| Compound | Symmetry | System | Theory | Remark | Result |
|---|---|---|---|---|---|
| cubic molybdenum | Im-3m | migration of a substitutional Ga impurity atom into a neighboring V_Mo, d = 2.73 Å, Δ(x, y, z) = (0.5, 0.5, 0.5) in fractional coordinates | r²SCAN | not checked against measurements | energy barrier 0.44 eV |
| non-crystalline In–Ga–Zn oxide with [In]:[Ga]:[Zn] = 4:1:1 | - | In atom (bonded to 5 O; 3.86 Å from the defect) at interstitial H (charge -1; as H on metal; nearest metals In at 1.9 Å, Zn at 2.0 Å, In at 2.0 Å, Ga at 3.2 Å and In at 3.5 Å) | r²SCAN | such values missed their lab check, which had only other elements; a learned potential made the glass; usually not the lowest form at this charge | quadrupole coupling C_Q of ¹¹⁵In 109 MHz; field-gradient asymmetry η 0.69 |